Simulation summary

We ran r²SCAN on H_i in a-In-Ga-Mg-O (In:Ga:Mg = 1:1:1) (Q = -1, μ3-hydroxo, r(M–O) = 2.11, 2.18, 2.27 Å for M = Mg, In, Ga, shortest r(H···O′) = 1.94 Å) (remark: a learned potential made the glass; this method's wavenumbers just missed their lab check) and found that its harmonic ν(O-H) is 3615 1/cm, its oxygen–hydrogen bond length is 0.971 Å and its Bader charge on H is 0.56 e.